First-principles data

Crystal, Symmetry, System, Theory, Remark, Result
Sn1 Ti2, "P63/mmc, no. 194", -, DFT (PBEsol), -, density of states within about 0.2 eV of the Fermi level 0.605 states/eV per atom
NaTaOCl4, C2, -0.8% biaxial strain in the (100) plane, r2SCAN+D3(BJ), -, volume 22 Å³/atom
Al1 Ga1 N2 Y6, "Fm-3m, no. 225", -, TM, -, density of states within about 0.2 eV of the Fermi level 0.398 states/eV per atom
Na2PtIBr5, P1, -, PET-MAD-S 1.6+D3(BJ) (machine-learned potential), -, formation energy -1.2 eV/atom
NaCaLuH6, P-6, -0.5% biaxial strain in the (0001) plane, AK13, -, mean electronic relative permittivity 3.370; long-wavelength refractive index (mean over directions) 1.836; birefringence (extraordinary less ordinary index) 0.067
Ge6 Ir1 Pt1 Sr2, "Amm2, no. 38", -, DFT (PBEsol), -, density of states within about 0.4 eV of the Fermi level 0.314 states/eV per atom; shear modulus (Hill average) 45.04 GPa; Young's modulus (Hill average) 116.4 GPa; highest zone-centre vibration of the computed cell 254.1 cm⁻¹; energy of mixing from SrIrGe3 and SrPtGe3 in the I4mm structure -5.621 meV/atom; Poisson's ratio (Hill average) 0.292
Cu2 Mg3 Rh1, "P4/mmm, no. 123", -, PET-OMAD-S (machine-learned potential), -, formation energy -0.2 eV/atom
Cs1 Li1 Te1, "P4/nmm, no. 129", -, DFT (LDA), doubtful, mean electron effective mass 0.72 m_e
Rb2NbSeBr3Cl2, Fmm2, -, DFT (r2SCAN), -, volume 32 Å³/atom
Ca1 Si1 Zn1, "P4/nmm, no. 129", -, DFT (LDA), -, calculated band gap 0.0 eV
rocksalt indium monoselenide, "Fm-3m, no. 225", -, DFT (PBEsol), -, volume 25 Å³/atom
Al2 In3 P2 Sb3, "R3m, no. 160", constrained to the In3Ga2P2Sb3 lattice, DFT (PBEsol), -, lowest optical phonon at the zone centre (negative if imaginary) 26.71 cm⁻¹